First-principles data

Crystal  Symmetry  Method  Remark  Result
Os(0001) on InTaO4(010) (wolframite structure)  -  r²SCAN+rVV10  this method failed a lab check: a work of adhesion's change between two substrates  W_sep 1.84 J m⁻²; work of adhesion (capped at twice the metal surface energy) 1.84 J m⁻²; wetting angle 120 °
cubic AlAs(110)/cubic CuBr(110) junction  -  r²SCAN+rVV10 with HSE06 band edges  -  VBO (AlAs relative to CuBr) 0.434 eV; CBO (AlAs relative to CuBr) 0.227 eV
fcc Cu(100)/tetragonal CaMoO4(001) contact  -  r²SCAN+rVV10 with HSE06 band edges  this method failed a lab check: a barrier's change between two metals on one substrate  n-type barrier height 0.405 eV; p-type barrier height 4.41 eV
BiOBr monolayer contacted by Au(111)  -  r²SCAN+rVV10  -  unrelaxed W_sep 0.383 J m⁻²; height of the monolayer above the substrate surface 3.17 Å; WF of the contact 5.33 eV; change in E_vac after adding the 2D layer -0.565 eV
zirconium monoboride  R-3m, no. 166  r²SCAN  -  B_0 157 GPa
I4/mcm CuAl2(110) on P42/mnm MgF2(101), fit 2  -  r²SCAN+rVV10  this method failed a lab check: work of separation  W_sep 0.513 J m⁻²
rhombohedral Sb(0001)/cubic Si(100) interface, lattice match 4  -  r²SCAN+rVV10  -  shortest nearest-neighbour distance across the interface 2.62 Å; interface dipole (ID) -0.123 eV
vertical CF/GaSe heterostructure of monolayers  -  HSE06 with r²SCAN's spin-orbit shift  -  theoretical energy gap of GaSe 2.98 eV; theoretical energy gap of CF 4.91 eV
Pnma SrV2O6(100) on Fm-3m BaF2(111)  -  r²SCAN+rVV10 with HSE06 band edges  -  VBO (SrV2O6 relative to BaF2) -0.541 eV; CBO (SrV2O6 relative to BaF2) -5.17 eV
P-31c Ti3O(0001) on P63/mmc MoSe2(0001)  -  r²SCAN+rVV10 with HSE06 band edges  this method failed a lab check: a barrier's change between two metals on one substrate  n-type barrier height 0.568 eV; p-type barrier height 0.833 eV
MoTe2 on Bi2Te3  -  r²SCAN+rVV10 with HSE06 band edges  unreliable, as it has next to no gap; this method failed a lab check: barrier for holes  VBO (Bi2Te3 relative to MoTe2) -0.497 eV
hexagonal Ti(0001)/orthorhombic Sb2S3(101) contact  -  r²SCAN+rVV10 with HSE06 band edges  this method failed a lab check: a barrier's change between two metals on one substrate  n-type barrier height 0.829 eV; p-type barrier height 0.956 eV